First-principles data

Formula & Symmetry & Case & Theory & Remark & Result \\
\hline
pentamolybdenum trisilicide (Mo5Si3) & No. 140 & - & RPBE + defect scattering theory & not checked against measurements; this defect holds the excess only below a site fraction of about 6e-06 at 400 °C & residual resistivity per at.% of excess Si, dilute limit, with Mo vacancies on the 4b Mo site 110 uOhm cm \\
loss of one F atom from adsorbed MoF4 to the Mo(321) surface, leaving MoF3* and F* & - & - & RPBE//rev-vdW-DF2 & - & barrier height from the adsorbed reactant to the transition state 0.04 eV \\
5-layer stack of WSe2 in AbA BcB CaC AbA BaB stacking & - & stacking notation starts at the bottom, capitals mark anions & rev-vdW-DF2 with spin-orbit coupling & not checked against measurements & CB edge position (0.56 of the way from the zone centre to K) vs. top vacuum level -4.195 eV; CBM weight on layer 1 from the bottom 28 %; CBM weight on layer 2 from the bottom 39 %; CBM weight on layer 3 from the bottom 24 %; CBM weight on layer 4 from the bottom 8 %; CBM weight on layer 5 from the bottom 1 % \\
alpha-Al2O3 & R-3c & As on Al's site, charge +2, no free-carrier scattering, averaged over directions & HSE06 (partly with r2SCAN force constants) + T-matrix and Boltzmann transport & the same calculation in r2SCAN missed its lab check on dopants that give free carriers; the defect's scattering is probably a little low & lattice heat conductivity for 1 × 10¹⁷ defects per cubic centimetre at 300 K 37.3 W/m·K; phononic thermal conductivity at 300 K with 1 × 10¹⁸ defects per cubic centimeter 37.2 W/m·K; phonon thermal conductivity at 300 K and a defect density of 1 × 10¹⁹ cm⁻³ 36.5 W/m·K; κ_ph (T = 300 K, N_def = 1 × 10²⁰ cm⁻³) 31.2 W/m·K; lattice thermal conductivity (LTC) with 1 × 10^21 defects/cm^3 at T = 300 K 18.5 W/m·K \\